Compound & Space group & Case & Method & Remark & Result & observed \\
\hline
CsNiCl3-type cesium cadmium tribromide & - & +1% uniaxial deformation along [0001] & GGA-PBE & doubtful & directionally averaged hole effective mass (harmonic mean) 0.951 m₀ & - \\
BaSrRu2O6 & P4/mmm & - & GGA-PBEsol & - & ΔEf -1.9 eV per atom & - \\
Cd1 Mn2 O10 P2 & Fddd & - & PBE+U & - & net magnetization 0.4 μB/atom & - \\
wurtzite magnesium monoxide & P63mc & - & GGA-PBEsol & - & lowest q = 0 optical phonon frequency ν_opt (minus sign if imaginary) 191.8 cm-1; mean clamped-ion dielectric constant 3.010 & MgO (Fm-3m): electronic permittivity = 3.01 \\
Ba1 Si4 Sr1 & I-4m2 & (001)-plane biaxial strain: -1.5% & PET-OMAD-S (machine-learned potential) & - & ΔE vs. the undeformed cell 3.496 meV atom⁻¹; average in-plane stress (σxx + σyy)/2 (tensile > 0) -1.655 GPa & - \\
Al1 Sb1 Zr6 & P-6m2 & pressurized to 7.5 GPa & rSCAN & - & DOS near EF (about ±0.2 eV) 0.751 states/eV per atom & - \\
face-centered cubic molybdenum & - & - & r²SCAN & - & DOS near EF (about ±0.2 eV) 1.190 states/eV per atom; average electron speed at the Fermi level 5.649 10⁵ m/s & - \\
In3 Lu1 & Pm-3m & - & MACE-MPA-0 (machine-learned potential) & - & B0 55 GPa & - \\
Lu5Fe2B2C5 & Cmmm & - & GGA-PBE & - & lattice parameter along the a axis 7.794 Å; lattice parameter b 14.19 Å; lattice constant c 3.374 Å & - \\
CoNi3Si4 & Pmc21 & +1.6% biaxial strain in the (001) plane & GGA-PBE & - & lattice parameter along the a axis 3.289 Å; lattice parameter b 11.64 Å; lattice constant c 5.136 Å; ρ 5.865 g/cc; average distance from each atom to its closest neighbor 2.289 Å; shortest Si–neighbor distance in the first coordination shell 2.265 Å & - \\
Al1 C1 Nb1 Ti1 & P-6m2 & (0001)-plane biaxial strain: +0.8% & rSCAN & - & DOS near EF (about ±0.2 eV) 0.331 states/eV per atom & - \\
Pb2SSe & P2/m & - & PET-MAD-S 1.6 (machine-learned potential) & - & B0 52 GPa & - \\
As1 B4 N2 P1 & Imm2 & - & LDA & - & ΔEf 0.3 eV per atom & - \\
K6 Nb1 Se8 Ta1 & R3 & - & GGA-PBE & - & theoretical direct band gap 1.839 eV & - \\
Nb1 Sc1 Si2 & Pmc21 & (001)-plane biaxial strain: -1% & PET-OMat-S (machine-learned potential) & - & average volume per atom 16 A^3/atom & - \\
Mo2 Ni1 P1 & C2/m & - & GGA-PBE & - & net magnetization 0.0 μB/atom & - \\